DFT results

| crystal | functional | r(Sc–Si) for the bond formed in the first product [Å] | Mayer's bond order for the new scandium-silicon bond in the first-listed product | net atomic charge of Sc in the first product by Hirshfeld partitioning [e] | newly formed Si–Cl bond distance in product 2 [Å] | Mayer bond order (MBO) of the newly formed Si–Cl bond in the second product | Hirshfeld charge at the Si center of the second product [e] |
|---|---|---|---|---|---|---|---|
| the gas-phase silylation ScCp2Cl + Si2H6 → Sc(SiH3)Cp2 + SiH3Cl | ωB97X-D3(BJ) | 2.69 | 0.87 | 0.39 | 2.05 | 1.13 | 0.34 |